Within HSE06-D3(BJ)//r2SCAN+rVV10, the ligand transfer F* + Al(CH3)3 → CH3* + AlF(CH3)2, which hands CH3 to a top Al atom (originally bonded to 3 O and 3 F) on fluorinated α-Al2O3 (0001) surface with an F coverage of 15.3 nm⁻² (1.37 nm^2 surface supercell) (remark: not checked against measurements) is found to have an E_ads before reaction (negative = bound) of -0.49 eV and a reaction energy from the separated reactants to the separated products, in the surface's lowest form found of 0.75 eV.

SiH(NMe2)3 adsorbed on amorphous Si3N4 with 4.3 NH2 and 4.3 NH per nm² (coverage 0.86 × 10¹⁴ cm⁻², molecular state) was studied in r2SCAN+rVV10 (remark: one small patch, and a learned potential made the glass; the surface is metastable, as it has a lower form), where its net atoms-in-molecules (Bader) charge on the adsorbate equals 0.00 e and its ΔE_vac on adsorption equals -0.23 eV.

Within r2SCAN+rVV10, a surface Ir atom (bonded to 9 Ir, and to N of the adsorbate; 1.1 Å below the adsorbate-free surface's top heavy atom) beside intact adsorbed NMe3 on Ir(111) surface with a 1/4 ML (2×2) oxygen overlayer in fcc hollow sites (0.98 nm⁻² coverage) is found to have an Ir-Ir bond length (min) of 2.72 Å, a longest Ir-Ir bond distance of 2.82 Å and a surface–adsorbate Ir–N bond length of 2.29 Å.

the gas-phase reaction between MoOCl4 and CH3 yielding MoOCl3 and CH3Cl by abstraction was studied in PW6B95-D3(BJ)//ωB97X-D3(BJ) (remark: the same calculation in ωB97M-V missed its lab check on activation energies), where its activation enthalpy at 298 K relative to the separated reactants on the doublet surface equals -16.5 kJ mol⁻¹.

A surface N atom (bonded to 2 H and Al, and to B of the adsorbate; donating 3 H bonds to N; 0.2 Å above the adsorbate-free surface's top heavy atom) beside intact adsorbed BCl3 on AlN(0001) slab with a mixed top termination of 75% Al–NH2 and 25% Al–NH3 (1.00 nm⁻² coverage) was studied in r2SCAN ΔSCF on r2SCAN+rVV10 geometries (remark: its lab check passed, but had no case like this; the slab has an unscreened polarization field), where its N 1s final-state shift vs. the substrate line equals 0.65 eV.

A P(Si) center in alpha-quartz SiO2 (#154) (charge 0, spin 1/2, about C2 symmetry, nucleus: O with 1 P at 1.59 Å and 1 Si at 1.63 Å, 1.59 Å from the atom with the most spin, mean of 2 alike) was studied in DD-PBE0 on HSE06 geometries (remark: this charge is never the stable one), where its ¹⁷O isotropic hyperfine coupling constant equals -18.6 MHz, its electron–nuclear dipolar coupling constant T for ¹⁷O (A∥ = A_iso + 2T) equals -4.28 MHz, its ¹⁷O quadrupole coupling constant equals -7.87 MHz and its spin density integrated over the atom's Voronoi cell equals 0.025 electrons.

Within transition-state theory on ωB97M-V//r2SCAN+rVV10, the reaction Si-H* + Ru(tmm)(CO)3 → Si-Ru(CO)3(tmm·H)* (Ru(tmm)(CO)3 = tricarbonyl(trimethylenemethane)ruthenium) on Si0.5Ge0.5(100)-(2×1), with one H on each dimer atom (1.22 nm² cell, gas at 10 Pa) (remark: r2SCAN+rVV10 missed its lab check on sticking probabilities; from a constrained structure, not a true saddle; one random arrangement of the alloy; with estimated vibrations) is found to have a log10 of the net rate per site in s⁻¹ at 150 °C, ignoring competing reactions of -20.3, a log10 of the net rate per site in s⁻¹ at 250 °C, ignoring competing reactions of -16.6, a log10 of the net rate per site in s⁻¹ at 350 °C, ignoring competing reactions of -14.0 and a log10 of the net rate per site in s⁻¹ at 450 °C, ignoring competing reactions of -12.1.

Within ωB97M-V//r2SCAN+rVV10, the reaction Zr* + 4 F* + C2H6(g) → Zr vacancy + ZrF3(C2H5)(g) + HF(g) at a top Zr atom (originally bonded to 6 F) on beta-ZrF4 (-111) (1.80 nm^2 surface supercell) (remark: r2SCAN+rVV10 missed its lab check on which materials etch) is found to have an overall reaction energy, normalised to the number of atoms removed of 5.15 eV.

Within r2SCAN+SOC + Boltzmann transport, half-Heusler MgPdSb (remark: the same calculation in r2SCAN missed its lab check) is found to have a phonon contribution to the electrical resistivity at 295 K of 10.9 μΩ·cm, a phonon contribution to the electrical resistivity at 373 K of 13.9 μΩ·cm and a phonon contribution to the electrical resistivity at 673 K of 25.2 μΩ·cm.

Within PBE0-D3(BJ) on r2SCAN+rVV10 geometries, the reaction Si-O + HCl → Si-Cl + H-O of one molecule with one Si-O bond in porous organosilica glass (SiCOH) with Me/Si = 2/3 (simulation cell: Si27C18O45H54) (for one representative 1.61 Å Si–O bond, attacked Si coordinated by 4 O, leaving O by 2 Si, Si–O–Si angle 149°) (remark: the same calculation in r2SCAN+rVV10 missed its lab check on reaction energies; the glass is a bond-switching model) is found to have a reaction energy relative to the gas-phase molecule and the pristine glass (negative = exothermic) of 0.61 eV.

the gas-phase dissociative electron attachment e⁻ + MeCp → C5H4⁻ (SMILES [C]1C=CC=C1) + CH3 (parent molecule: methylcyclopentadienyl radical) was studied in ωB97M-V//ωB97X-D3(BJ) (remark: not checked against measurements), where its thermochemical reaction threshold ΔE(0 K) equals 2.83 eV.

a Ge vacancy near the interface of pseudomorphic Si0.75Ge0.25 on Si(001) (2.1 Å into the Si0.75Ge0.25 from interface 1, site bonded to 4 Si) was studied in HSE (remark: one site in one model; one charge is only metastable; a nearby site is lower; a lower state of another sort isn't counted; this method missed its lab check), where its Et − Ev (+2/+1), Si0.75Ge0.25 equals -0.19 eV, its (+2/+1) charge transition level below the CBM of Si0.75Ge0.25 equals 1.10 eV, its thermodynamic transition level ε(+2/+1) relative to the Si valence band maximum equals 0.07 eV, its energy from the +2/+1 defect level up to the conduction band minimum of silicon equals 1.06 eV, its Et − Ev (+1/0), Si0.75Ge0.25 equals -0.15 eV and its (+1/0) charge transition level below the CBM of Si0.75Ge0.25 equals 1.07 eV.

Within r2SCAN+rVV10//rev-vdW-DF2, Al–I bond cleavage in Al(N(CH3)2)I* to give Al(N(CH3)2)* + I* on Al-terminated γ-TiAl(110) (remark: the same calculation in rev-vdW-DF2 missed its lab check; the saddle has no imaginary mode on a rigid slab; the slab's lower magnetic state isn't used; the top lies below the separated reactants or products) is found to have a transition-state energy relative to the adsorbed reactant of 0.80 eV.

the aqueous equilibrium [Al(HO2)2(H2O)4]⁺ + HO2⁻ ⇌ [Al(HO2)3(H2O)3] + H2O (ligand, in any protonation state: peroxide) was studied in DLPNO-CCSD(T)/CBS//B3LYP-D4 plus ωB97M-V/SMD solvation with no outer waters (remark: the same calculation in ωB97M-V/SMD missed its lab check; the method's mean absolute error on like measurements is 9.5 log units), where its log₁₀ K_bind (25 °C) equals 13.8.

As on Ca's site in CaF2 (Fm-3m) was studied in DD-RSH-CAM (remark: the host's gap may be too wide), where its (3+/+) transition level above the valence band equals 5.82 eV, its (3+/+) transition level below the conduction band equals 7.52 eV, its (−/2−) double acceptor level above the valence band equals 9.94 eV, its (−/2−) double acceptor level below the conduction band equals 3.40 eV, its (2−/3−) triple acceptor level above the valence band equals 10.34 eV and its (2−/3−) triple acceptor level below the conduction band equals 3.01 eV.

Within ωB97M-V//ωB97X-D3(BJ), the gas-phase ion-pair formation e⁻ + AlMe(NEt2) → AlMe⁺ + NEt2⁻ + e⁻ (remark: not checked against measurements) is found to have a thermochemical reaction threshold ΔE(0 K) of 9.24 eV.

Within r2SCAN+rVV10 on rescaled rev-vdW-DF2 geometries, I in place of one Ir atom 2.3 Å below the Al/Ir-terminated IrAl(110) surface (remark: the same calculation in rev-vdW-DF2 missed its lab check on pure metals) is found to have an E_sub (I from HI(g) − ½H2(g), Ir to Ir(s)) of 6.10 eV and a ΔE_seg (this site minus the equivalent site at 4.4 Å depth) of -1.64 eV.

Within DD-PBE0 on HSE06 geometries, the (Si(In)–O(i)) defect complex in bixbyite In2O3 (#206) (charge +2, spin 1/2, on the In site with 6 O at a mean 2.19 Å, about C1 symmetry, nucleus: In with 6 O at 2.11 to 2.21 Å, 2.6 Å from the atom with the most spin) (remark: the isotropic part lacks core polarization) is found to have an A_iso(¹¹⁵In) of -18.3 MHz and an anisotropic ¹¹⁵In hyperfine interaction constant b (A∥ = a + 2b) of -0.58 MHz.

Within r2SCAN+rVV10//rev-vdW-DF2, dissociation of adsorbed SiH2F into SiH2* and F* on Si-terminated CoSi2(111) (remark: the same calculation in rev-vdW-DF2 missed its lab check) is found to have a transition-state energy relative to the adsorbed reactant of 0.37 eV.

Within HSE06 on r2SCAN geometries, Si-site-doped SiGe (F-43m) with 8.7×10²⁰ Bi atoms per cm³ (3.7% of that sublattice) (non-SOC calculation, ordered alloy host at its undoped r2SCAN lattice constants, periodic neutral impurity array) (remark: not checked against measurements; the Fermi level is uncertain) is found to have an EF relative to the CB edge of 0.276 eV.

Within harmonic transition-state theory on RPBE//rev-vdW-DF2, the reaction Mo(CO)3* → Mo(CO)2* + CO* on Mo(110) is found to have a log₁₀ of the forward rate constant kf (s⁻¹) at 200 °C of 10.2, a log₁₀ of the forward rate constant kf (s⁻¹) at 300 °C of 10.7, a log₁₀ of the forward rate constant kf (s⁻¹) at 400 °C of 11.1 and a log10 kb (s⁻¹ per site, unit coverages) at 300 °C of 12.2.

Within HSE06 + Boltzmann transport with a constant mean free path, LuNiAl2 (#63) (r2SCAN-relaxed structure, a < c < b) (remark: not checked against measurements) is found to have a three-axis average of the transverse orbital MR at a field-mean free path product of 100 T nm of 1.0 %, a three-axis average of the transverse orbital MR at a field-mean free path product of 1000 T nm of 24 %, a relative resistivity change from orbital motion in a longitudinal magnetic field, averaged over three axes at Bℓ = 100 T nm of 0.45 % and a relative resistivity change from orbital motion in a longitudinal magnetic field, averaged over three axes at Bℓ = 1000 T nm of 9.0 %.

chlorine on the Ru sublattice at the Σ3 (112)[1-10] symmetric tilt grain boundary in RuAl with the CsCl structure (1.15 at/nm² of solute) was studied in r²SCAN (remark: not checked against measurements), where its energy of segregation from the same kind of site in bulk RuAl to the most stable site (negative if bound) equals -0.88 eV.

Within HSE06 on r2SCAN+rVV10 geometries, a 4-layer stack of MoS2 in AbA BcB CbC BaB stacking (sites lettered from the bottom, anions in capitals) (remark: not checked against measurements) is found to have a fraction of the CBM state localized on layer 1 from the bottom of 100 %, a fraction of the CBM state localized on layer 2 from the bottom of 0.00 %, a fraction of the CBM state localized on layer 3 from the bottom of 0.00 % and a fraction of the CBM state localized on layer 4 from the bottom of 0.00 %.

Within CCSD(T)//ωB97X-D3(BJ), the electron-induced dipolar dissociation of gaseous SO(OH)2 into SO(OH)⁺ and OH⁻ (parent molecule: sulfurous acid) (remark: not checked against measurements) is found to have a thermochemical reaction threshold ΔE(0 K) of 10.10 eV.

Within r²SCAN, an O atom (bonded to 2 In and 2 Zn; to 3 In and 2 Zn without the defect; 2.82 Å from the defect) at an O vacancy holding one H (charge +1; as H on metal; the missing O was bonded to 1 In and 2 Zn; nearest metals Zn at 2.0 Å, Zn at 2.2 Å, In at 2.5 Å, Zn at 3.0 Å and In at 3.1 Å) in amorphous phase of In-Ga-Zn-O with 2:1:3 cation stoichiometry (remark: not checked against measurements; a learned potential made the glass; without the cell's charged background, about 0.2 eV higher per unit of positive charge; with the core hole its sign may differ) is found to have a ΔEB(O 1s, initial state) with respect to the pristine-film O average of 0.17 eV and a ΔEB(O 1s, initial state) with respect to the same site in the defect-free cell of -0.21 eV.

BeO (halite structure) (stress-free, space group Fm-3m, pseudocubic axes a ≤ b ≤ c) was studied in LDA (remark: the same calculation in r2SCAN+rVV10 missed its lab check; the rock-salt cell is probably only metastable; the soft mode is very sensitive to the pseudopotentials), where its polar soft-mode frequency ωSM along a equals 126 cm^-1, its ω_soft (E ∥ b) equals 126 cm^-1, its soft-mode frequency (E ∥ c) equals 126 cm^-1, its fraction of the a-axis ionic permittivity due to the soft mode equals 1, its soft-mode fraction of the ionic dielectric constant along b equals 1 and its soft-mode share of the c-axis lattice permittivity equals 1.

Within r²SCAN, an O atom (bonded to 3 Ga; 3.85 Å from the defect) (the lower in shift of 2 such) at interstitial H (charge +1; as a hydroxyl; nearest metals Ga at 2.4 Å, Ga at 2.6 Å, In at 2.7 Å, Ga at 2.9 Å and Ga at 3.6 Å) in non-crystalline In-Ga oxide of metal composition In:Ga = 1:5 (remark: not checked against measurements; a learned potential made the glass; without the cell's charged background, about 0.2 eV higher per unit of positive charge; with the core hole its sign may differ) is found to have a ΔEB(O 1s, initial state) with respect to the pristine-film O average of -0.22 eV and a ΔEB(O 1s, initial state) with respect to the same site in the defect-free cell of 0.09 eV.

defective monoclinic HfO2 (P21/c) containing non-charge-compensated O vacancies, 1.56% of O sites (epitaxially constrained to the polar phase's -2% biaxially strained (111) plane, in its own most stable orientation, Hf32O63 cell) was studied in r2SCAN+rVV10 (remark: the monoclinic phase is strongly distorted), where its crystal volume per cation-sublattice site equals 34.06 Å³ and its mean of the two in-plane normal stresses (positive in tension) equals -3.6 GPa.

Within r2SCAN + T-matrix and Boltzmann transport, Sb on As's site in zinc-blende AlAs (F-43m) (neutral, 1e20 defects/cm³) (remark: this method missed its lab check) is found to have a relative lowering of the 300 K lattice thermal conductivity of 49 % and an extra thermal resistivity at T = 300 K of 9.7 m K/kW.

Within scalar-relativistic Hartree-Fock, the Ar + In system (two neutral atoms in free space) (pair energy minus the sum of the isolated-atom energies, lowest state found) (remark: not checked against measurements) is found to have a pair interaction energy at an interatomic distance of 3.25 Å of 0.142 eV.

S substituting for Ni at the coincidence interface of NiAl(110) with bcc Ta(110) (substituting on the most open Ni site, one solute atom per 0.70 nm², matched at 2:3 surface cells, rotated by 0°, Ta strained by 0.1% and 0.1%) was studied in r²SCAN (remark: not checked against measurements; an idealized interface, with no sites tried inside the Ta; the solute relaxes over 1 Å off that site), where its E_seg relative to a substitutional site in bulk NiAl (negative if bound) equals -2.48 eV.